Simulation summary

optB88-vdW predicts that monoclinic ordered Sn<sub>0.5</sub>Ge<sub>0.5</sub>Se<sub>2</sub> (C2/m) has a compression modulus of 32 GPa.

DFT-PBEsol gives orthorhombic Zn<sub>5</sub>V (Cmmm) a compression modulus of 118 GPa.